harmonic transition-state theory on RPBE//rev-vdW-DF2 predicts that CH3OH* dissociation to CH3O* + H* over the hexagonal MoSi2(10-11) surface with Si termination has a log₁₀ of the forward rate constant kf (s⁻¹) at 200 °C of 9.7, a log₁₀ of the forward rate constant kf (s⁻¹) at 300 °C of 10.3, a log₁₀ of the forward rate constant kf (s⁻¹) at 400 °C of 10.7, a log10(k_rev/s⁻¹) at 300 °C, per site at unit coverages of 1.6 and a log10 of the reactive sticking coefficient at 300 °C of -6.3. r²SCAN+rVV10 predicts that tris(dimethylamino)silane adsorbed on a full inhibitor layer of (dimethylamino)trimethylsilane (bound by SiMe3(NMe2) → SiC5H14N* + ½ H2; 2.0 per nm²), less one molecule per cell, on clean tungsten (110) surface (1.48 nm² supercell) (remark: not checked against measurements) has an adsorption energy of the intact molecule, negative when bound of -1.41 eV. one-shot HSE06 on r²SCAN+rVV10 orbitals and geometries gives a free-standing (100) film of 6 cation layers cut from cubic (fluorite, Fm-3m) CeO2 (with 4 H2O taken up on each face per 29 Å² cell) (remark: this method missed its lab check; some molecules are loosely bound and turn easily; sensitive to the arrangement of H; the k-mesh can miss a band edge) a mean bulk-based ionization potential (IP) of the top and bottom surfaces of 7.86 eV. PBEsol ΔSCF on r²SCAN+rVV10 geometries predicts that an N atom (in C2H6N; bonded to 2 C, and to Si of the surface) of reacted Sn(NMe2)4 (split into C6H18N3Sn (on Si) and C2H6N (on Si)) on bare (100)-oriented silicon surface with asymmetric dimers in a primitive (2×2) pattern (surface coverage 0.85 nm⁻²) (remark: its lab check passed, but had no case like this; other products may be lower) has a N 1s core-electron binding energy (CEBE) from the adsorbate-free substrate's vacuum level on a scale anchored to one measured line of 403.55 eV. r2SCAN gives hcp-Ru STGB (10-11)[1-210] with Nb solute (one solute per 0.66 nm² of boundary area) (remark: this method missed its lab check) a minimum segregation energy over all sites, relative to a substitutional site in bulk Ru (negative if bound) of -0.41 eV. r²SCAN-D4//ωB97X-D3(BJ) gives the gas-phase reaction e + ZrF2(OH) → OH⁺ + ZrF2 + 2e (remark: not checked against measurements; a ground state's spin is unsure) a thermochemical threshold Eth(0 K) of 18.62 eV. PBEsol ΔSCF on r²SCAN+rVV10 geometries gives a Mg atom (bonded to 6 C, and to O and Ir of the surface) of intact adsorbed MgCp2 on Ir(111)-(2×2) with 0.25 ML of O in fcc sites (surface coverage 0.98 nm⁻²) (remark: not checked against measurements; partly dissociated, with a bond stretched by over 18%) a core-level Mg 2p3/2 binding-energy shift (relative to Mg bonded to 10 C in gaseous MgCp2, after adding the adsorbate-free surface's work function) of -0.26 eV. HSE06 gives O-deficient site (V_O) with 2 F added, close to the a-Al2O3/a-InGaZnO4 interface (at a depth of 5.1 Å in amorphous Al2O3 from interface 2) (remark: one site in one model; shallow levels aren't counted) a q for E_VBM ≤ EF ≤ E_CBM in a-InGaZnO4 of 0.00 e. CCSD(T)//ωB97X-D3(BJ) gives gaseous GaF2Br (name: bromodifluorogallium) a vertical ionization energy of 11.93 eV. harmonic transition-state theory on optB88-vdW//rev-vdW-DF2 gives the dissociation of adsorbed CH2 into adsorbed CH and H on Ni/Si-terminated NiSi(010) (b < a < c setting) (remark: the same calculation in rev-vdW-DF2 missed its lab check on barriers) a log₁₀ of the forward rate constant kf (s⁻¹) at 200 °C of 4.6, a log₁₀ of the forward rate constant kf (s⁻¹) at 300 °C of 6.1, a log₁₀ of the forward rate constant kf (s⁻¹) at 400 °C of 7.1 and a log10(k_rev/s⁻¹) at 300 °C, per site at unit coverages of 7.2. HSE06 on r²SCAN geometries gives an O atom (bonded to 2 Ga and 1 Zn; to 1 In, 1 Ga and 1 Zn without the defect; 2.57 Å from the defect) at an O vacancy holding one H (charge -1; as H on metal; the missing O was bonded to 2 In, 1 Ga and 1 Zn; nearest metals Zn at 1.8 Å, In at 1.8 Å, Ga at 1.9 Å, In at 2.7 Å and Ga at 3.3 Å) in amorphous InGaZnO4 (cooled at 270 K/ps) (remark: such values missed their lab check; a learned potential made the glass; it may ionize in a larger cell; metals trap two of the electrons, and in HSE06 such forms are almost never as stable as charge +1; includes a lasting rearrangement of the glass) a ¹⁷O NMR quadrupolar coupling parameter C_Q of 4.82 MHz. transition-state theory on ωB97M-V//r²SCAN+rVV10 predicts that the reaction Mo(CO)6 → Mo(CO)5* + CO at a full inhibitor layer of methanesulfonic acid (bound by MeSO3H + OH* → CH3SO3* + H2O; 3.4 per nm²) on amorphous SiO2 with 4.1 OH/nm² (1.45 nm² supercell, gas pressure 10 Pa) (remark: not checked against measurements; one patch of a glass that a learned potential made; the slab has a lower form; with estimated vibrations) has a log10(r_net / s⁻¹) per site at 150 °C, competing reactions neglected of -14.9, a log10(r_net / s⁻¹) per site at 250 °C, competing reactions neglected of -12.1 and a log10(r_net / s⁻¹) per site at 350 °C, competing reactions neglected of -10.2. r²SCAN+rVV10 predicts that Si dangling bond with mixed Ge/O/Si backbonding near the interface of a HfO2/SiO2 stack on Si0.5Ge0.5(001) pseudomorphic to Si (0.7 Å into the Si0.5Ge0.5 from interface 1, the upper (001) face of Si0.5Ge0.5 against SiO2, total charge 0, reaction: Si• + H2 → Si-H + H) (remark: one path at one site in one model; the released atom ends up bonded, not free; the same calculation in HSE06 missed its lab check) has an EIS relative to neutral DB + H2(g) of -0.02 eV, an energy of the transition state with respect to the neutral dangling bond plus free H2 of 0.83 eV and a reaction energy ΔEr with non-interacting reactants and non-interacting products of 1.09 eV. r²SCAN+rVV10//rev-vdW-DF2 predicts that the reaction CCHCHCCHO* → CHCCHCHC* + O* on Rh(211) (remark: the same calculation in rev-vdW-DF2 missed its lab check; the slab's lower magnetic state isn't used) has an activation energy (Ea) relative to the adsorbed reactant state of 0.88 eV. r2SCAN predicts that a Si dangling bond (backed by two Ge and one Si) with added F near the interface of HfO2/SiO2 on Si0.75Ge0.25(001) strained to Si (0.6 Å into the Si0.75Ge0.25 from interface 4, lower (001) face of Si0.75Ge0.25 against SiO2) (remark: one site in one model; shallow levels aren't counted; a lower structure may be missing) has a thermodynamically stable charge state for all Fermi levels in the Si0.75Ge0.25 gap of 0.00 e. r²SCAN+rVV10 predicts that the band of the antisymmetric Mo-F stretch of F bonded to Mo (mixed with the Mo-O stretch of OH bonded to Mo; bend of OH bonded to two Al; the higher in wavenumber of 2 such; one mode per cell) at the reacting site after the step O-MoF5* + H2O → O-MoF4(OH)* + HF (earlier: MoF6 binds at O-H and loses F as HF) on hydroxylated α-Al2O3(0001) surface with 15.3 bridging OH groups per nm² (cell area 1.4 nm²) (remark: the product may have lower forms; less sure, as it couples to atoms that were held) has a participation of the named motion in the band of 50 %. ωB97X-D3(BJ) gives gaseous WBr2⁻ (sextet, anion of: tungsten dibromide) (remark: a ground state's spin is unsure) a ZPE correction of 0.030 eV. r2SCAN gives InGaZnO4:Zr (R3m) at a doping concentration of 7.7×10²⁰ cm⁻³ (6.25% of Ga replaced) (crystal with separate Ga and Zn layers, neutral dopants in a periodic supercell, undoped r2SCAN lattice parameters, without SOC) (remark: not checked against measurements) an EF − EC (rigid-band approximation, undoped host at the same electron concentration) of 1.000 eV and a Fermi-level DOS of the undoped crystal in the rigid-band approximation (RBA) at the same electron density n of 1.5e+21 per eV per cm³. ωB97M-V/C-PCM//B3LYP-D4 gives the aqueous cleavage of the Ge-S bond of Ge(OH)3-SGeH3 (a cluster model of sulfur-passivated germanium) by HCl (extra explicit H2O: 3, etchant: 1 mol/L, preassociated, mechanism: associative) (remark: this method missed its lab check; in ωB97M-V/SMD it lies below a neighboring minimum, so is no barrier from that side) a Gibbs free energy of TS2 (Ge–S bond cleavage) relative to the separated reactants at 25 °C of 61.7 kJ/mol. PBE0-D3(BJ)//ωB97X-D3(BJ) gives the gas-phase dissociative ionization e⁻ + TiCp2Me → TiCp2⁺ + CH3 + 2 e⁻ (remark: not checked against measurements) a thermochemical threshold Eth(0 K) of 7.80 eV. r2SCAN gives an extra Ag atom in amorphous W4N (relaxed from the largest voids, mean over sites) (remark: not checked against measurements; a learned potential made the glass; the glass settled further at some sites) a dissolution energy relative to bulk Ag of 1.88 eV. r²SCAN + transition-state theory with r²SCAN vibrations predicts that Ni on Al's site paired with one Al vacancy in Ni2Al3 (P-3m1) (remark: this method missed its lab check on diffusion in compounds; its lowest form is Ni vacancy plus 2 × Ni on Al's site; a lower path may exist) has a log10(D_defect,c / cm² s⁻¹) at 300 °C of -14.7. RPBE on rescaled PBEsol geometries gives a freestanding 4.07 nm (111) film of Pt (Fm-3m, cubic) (18 monolayers, 300 K, transport along [10-1]) (remark: not checked against measurements) a G_ball/W (ΔEF = -0.2 eV) of 95.0 G₀/nm, a G_ball/W (ΔEF = -0.1 eV) of 99.7 G₀/nm, a G_ball/W (ΔEF = +0.1 eV) of 78.6 G₀/nm and a G_ball/W (ΔEF = +0.2 eV) of 66.1 G₀/nm. r²SCAN on r²SCAN+rVV10 geometries predicts that 2H-MoS2:Ta (P63/mmc, 12.5% Mo-site substitution, [Ta] = 2.3×10²¹ cm⁻³) (layered bulk, neutral dopants in a periodic supercell, undoped r2SCAN+rVV10 lattice parameters, without SOC) (remark: not checked against measurements) has a shift of the lowest split CBM level upon doping of 0.078 eV, a spectral weight of the lowest CBM-derived level of 69 %, a shift with doping of the next-to-lowest level of the split conduction band minimum (CBM) of 0.169 eV and a spectral weight of the second-lowest CBM-derived level of 20 %. r²SCAN+rVV10 predicts that a 3-atom palladium nucleus on the surface of monolayer WSe2 (lowest-energy structure found, unreacted with the surface) (remark: this method missed its lab check) has a binding energy per atom relative to isolated adatoms (positive = bound) of 0.23 eV, a dissociation energy for loss of one atom as an isolated adatom of 0.56 eV and an E_bind per atom, free-atom reference (positive = stable) of 2.48 eV. HSE06 predicts that an O vacancy near the interface of amorphous HfO2 on amorphous InGaZnO4 (0.1 Å into the amorphous InGaZnO4 from interface 2, total charge +2, reaction: H in the O vacancy + H on a nearby anion → the vacancy + H2) (remark: one path at one site in one model; the reactants have a lower arrangement; not checked against measurements) has a forward activation energy of 0.73 eV and a reaction energy of 0.60 eV. ωB97M-V/C-PCM//B3LYP-D4 predicts that the combined attack of HF and H3O⁺ on a Si(OSiH3)2(OH)-OH cluster representing SiO2 with Si–O bond rupture in aqueous medium (extra explicit H2O: 3, etchant: 1 mol/L, preassociated, mechanism: associative) (remark: this method missed its lab check) has a Gibbs energy at 25 °C of the fifth transition state, in which the silicon–oxygen bond breaks, measured from the separate reactants of 28.4 kJ/mol and a free energy of the product complex with respect to the isolated reactants at 25 °C of -3.2 kJ/mol. r2SCAN predicts that Br_i in Mo (Im-3m, cubic) (lowest-energy site, Br coordinated by 5 Mo, host Mo pushed off lattice sites) has a Br vibrational energy ħω (lowest of three modes, frozen host lattice) of 18 meV, a Br vibrational energy ħω (middle of three modes, frozen host lattice) of 40 meV and a highest of the three localised-mode energies of bromine (frozen host) of 42 meV. r2SCAN predicts that GaN (wurtzite), Zn content 4.17% and Si content 4.17% of cation sites (zero external stress, random alloy modelled by one Ga44Zn2Si2N48 SQS) (remark: not checked against measurements) has a longitudinal bulk acoustic wave velocity along the c axis, open circuit of 8.20 km/s. PBEsol ΔSCF on r²SCAN geometries predicts that the P_C–C_i complex in 4H-CSi (4H polytype, charge +1, on the C site with 4 Si at 1.89 Å, atom: C with 1 C at 1.48 Å, 2 Si at 1.80 to 1.89 Å and 1 P at 1.87 Å, part of the defect) (remark: such values missed their lab check; less sure, as charge may have moved towards the hole) has a C 1s BE shift referenced to the mean over C sites in the pristine host of 0.62 eV. PBEsol gives rutile TiO2 with 2 Y for Ti and 1 Mo for Ti in 8 formula units (lowest arrangement found, stress-free, space group Imm2, the ideal rutile cell's axes a ≤ b, single domain at 0 K and fixed strain) (remark: the same calculation in r2SCAN+rVV10 missed its lab check; the cell is polar, so this may be a frozen ferroelectric's response; undoped rutile TiO2 comes out much too soft) an effective k value along b over ±1 MV/cm of 45.3, an induced polarization along b at 1 MV/cm (stiffer sense) of 3.88 μC cm⁻², a Wst (1 MV/cm, E ∥ b, stiffer sense) of 1.91 J/cm³, an induced polarization along b at 1 MV/cm for the field polarity with the larger response of 3.96 μC cm⁻² and an energy stored per unit volume in a 1 MV/cm field along the softer of the ±b directions of 1.96 J/cm³. r2SCAN predicts that a Zn atom (neighbours O at 1.92, 1.97 and 2.00 Å; nearest metal Zn at 2.49 Å; 2.06 Å from the defect) with the most spin in its sphere at an O vacancy (charge +1; the missing O was bonded to 1 In and 3 Zn; nearest metals Zn at 1.6 Å, In at 2.1 Å, Zn at 2.1 Å, Zn at 2.5 Å and Zn at 3.1 Å) in amorphous In-Zn oxide (In:Zn = 1:3) (remark: not checked against measurements; a learned potential made the glass; it may ionize in a larger cell; the isotropic part lacks core polarization; this form is never the stable one in HSE06) has a ⁶⁷Zn isotropic hyperfine parameter A_iso of 216 MHz, a smallest-magnitude principal value of the ⁶⁷Zn hyperfine tensor of 206 MHz, a zinc-67 principal hyperfine parameter A of intermediate magnitude of 209 MHz and a largest-magnitude principal value of the ⁶⁷Zn hyperfine tensor of 232 MHz.